Computed values

r²SCAN+rVV10 run on CsYS2 (R-3m), (10-14) surface finished: surface energy = 0.47 J m⁻²
r²SCAN run on Ti3Mo2Ru2 (R-3m) finished: net magnetic moment μ = 0.00 Bohr magnetons per atom
r²SCAN run on calcium ferrite-type CaAl2O4 (Pnma) finished: formation energy from the elements = -3.29 eV/atom; vs experimental value: CaAl2O4 (P21/c): formation enthalpy -560 kcal/mol (298 K)
HSE06 run on tetragonal BeCdSn₂P₄ (I4̄, tetragonal) finished: volume = 22.4 Å³/atom